* near-interfacial germanium vacancy in a SiO2/Si0.75Ge0.25 heterostructure ((110) orientation, Si0.75Ge0.25 strained to match Si), 2.9 Å into Si0.75Ge0.25 from interface 1, local environment 1 Ge + 3 Si: DFT-HSE06 (remark: one site in one model; one charge is only metastable; the defect moves or rebonds away from this site; a nearby site is lower; a lower state of another sort isn't counted; not converged with the cell's size; this method missed its lab check; includes rebonding) vertical CTL from q = +2 to q = +1 with respect to the Si0.75Ge0.25 VBM -0.14 eV, mass-weighted displacement ΔQ between charge states +2 and +1 13.0 amu^½ Å
* N on Si's site near the interface of pseudomorphic Si0.75Ge0.25 on Si(001), 0.3 Å into the Si0.75Ge0.25 from interface 1, at a site bonded to 1 Ge + 3 Si: DFT-HSE06 (remark: one site in one model; this method missed its lab check) vertical CTL from q = 0 to q = -1 with respect to the Si0.75Ge0.25 VBM 0.79 eV, relaxation energy after the vertical transition from charge 0 to -1 0.22 eV, vertical CTL from q = -1 to q = 0 with respect to the Si0.75Ge0.25 VBM 0.26 eV, relaxation energy after the vertical transition from charge -1 to 0 0.32 eV, mass-weighted displacement ΔQ between charge states 0 and -1 3.1 amu^½ Å